Within r2SCAN+U, CrNa2O6Re (space group P2_1/c) is found to have a density of 5.93 g/cm³ and an energy above competing phases of 57 meV/atom.
Measurements on Fe2S4Si (Pnma) find a band gap of 1.54 eV (direct). Within HSE06 hybrid DFT, Fe2S4Si (space group Fd-3m) is found to have a calculated least direct gap of 1.96 eV.
Experiment gives V2O3 (phase not stated) an ordered moment of 1.2 μB (for V, antiferromagnetic phase). V2O3 (space group Ibca) was studied in r2SCAN meta-GGA, where its largest atomic moment equals 1.59 μB, its magnetisation equals 0.91 T, its size of the spin polarisation at Fermi level equals 100 % and its lead of parallel spins over the best other order equals 12 meV per magnetic atom.
Fe2Mn3Se6 (space group P-3m1) was studied in r2SCAN meta-GGA, where its largest atomic moment equals 4.37 μB, its magnetisation equals 0.00 T and its lead of parallel spins over the best other order equals -192 meV per magnetic atom.